Simulation summary

r2SCAN meta-GGA predicts that Co in dilute solid solution in trigonal dimolybdenum carbide in No. 162 (remark: it replaces Mo; with a chemical potential of -0.02 eV for the replaced atom) has an enthalpy of solution from the pure element of 1.09 eV. r2SCAN meta-GGA gives a dilute Ge solute in TiPt8 in I4/mmm (remark: it replaces Ti; with a chemical potential of -4.39 eV for the replaced atom) an enthalpy of solution from the pure element of -0.84 eV. r2SCAN meta-GGA predicts that Bi in dilute solid solution in monoclinic dicalcium ruthenate in No. 14 (remark: it replaces Ca; with a chemical potential of -4.67 eV for the replaced atom) has an enthalpy of solution from the pure element of -0.07 eV. r2SCAN meta-GGA gives As in dilute solid solution in FeB-type titanium monosilicide in No. 62 (remark: it replaces Si; with a chemical potential of -0.59 eV for the replaced atom) an enthalpy of solution from the pure element of -0.34 eV.